First-principles data

CdZn5Te6 (R3), Al substituting for Zn (site 3 of 3), substituted fraction x = 1/20 by r²SCAN => lattice constant a 7.588 Å, lattice constant c 21.55 Å, mean distance from the doped site to its 4 nearest neighbours 2.661 Å, change in volume per atom 0.826 %
V6WGe (Pm-3), Mn substituting for W, substituted fraction x = 1/4 by r²SCAN => lattice constant a 4.761 Å, mean distance from the doped site to its 12 nearest neighbours 2.602 Å, change in volume per atom -1.588 %
MgHf4N5 (I4/m) by r²SCAN => lattice constant a 7.112 Å, lattice constant c 4.483 Å
RbK4CuSb2 (R-3m) by r²SCAN => lattice constant a 5.970 Å, lattice constant c 28.31 Å